Crystal & Space group & System & Method & Result \\
\hline
Mn3Sn & P63/mmc & - & PBEsol & volume per atom 13.3 Å^3/atom \\
GaAl6P3As4 & P-1 & neutral vacant aluminum site (next to 3 As and 3 P), 28-atom cell & HSEsol & density of states within about 0.4 eV of the Fermi energy 0.349 states/eV per atom \\
CrMo2CN2 & P-6m2 & (11-20) surface, 5.6 Å film & r2SCAN & average nearest-neighbor distance 1.997 Å; film thickness measured between the outermost atomic centers 4.153 Å; shortest interatomic distance 1.873 Å \\
Nb3Cu & P4/nmm & neutral Nb vacancy (next to 1 Cu and 13 Nb), 32-atom cell & r2SCAN & average outward displacement of the defect's nearest neighbors -0.027 Å; max. displacement of host atoms 0.064 Å \\